Task: estimate the DFT-PBEsol result for lithium calcium cobalt hydride (LiCaCoH6) (space group F-43m) (-1% biaxial strain in the (110) plane) (remark: without LO-TO splitting).
Answer: highest Γ-point phonon frequency 1892 cm⁻¹

Task: estimate the DFT-PBEsol result for potassium lithium tin sulfide (KLiSnS2) (space group C2/m) (at 1 GPa) (remark: without LO-TO splitting).
Answer: highest Γ-point phonon frequency 468 cm⁻¹

Q: What does DFT-r2SCAN give for cesium zinc fluoride (Cs2ZnF5) (space group P4/mmm) (remark: without LO-TO splitting)?
A: The highest Γ-point phonon frequency is 472 cm⁻¹.

Task: estimate the DFT-r2SCAN result for intermetallic AlPdAu6 (space group I4/mmm) (remark: without LO-TO splitting).
Answer: highest Γ-point phonon frequency 211 cm⁻¹